Ca3C24F2 (space group P6/mmm) was studied in r2SCAN+rVV10, where its magnetic moment equals 0.00 μB per atom. hexagonal ZrFeP (space group P6̄2m) was studied in r2SCAN meta-GGA, where its magnetic moment equals 0.00 μB per atom. Within r2SCAN meta-GGA, MgAl4N4 (space group R-3m) is found to have a magnetic moment of 0.00 μB per atom. triclinic NaBa₈Cu₃(AsO₄)₇(SO₄) (space group P1) was studied in r2SCAN+U (remark: the magnetic order is undecided), where its magnetic moment equals 0.02 μB per atom. Within DFT (PBEsol), cubic LiLaPd₆B (space group F4̄3m) is found to have a magnetic moment of 0.00 μB per atom. triclinic CsCa₈Ga₉Ta₂Si₆TeO₄₂ (space group P1) was studied in r2SCANh, where its magnetic moment equals 0.00 μB per atom. monoclinic RhIr₃Si₂ (space group P2₁/m) was studied in r2SCAN meta-GGA, where its magnetic moment equals 0.00 μB per atom. Within DFT (PBEsol), NiPt2 (space group P-3m1) is found to have a magnetic moment of 0.45 μB per atom.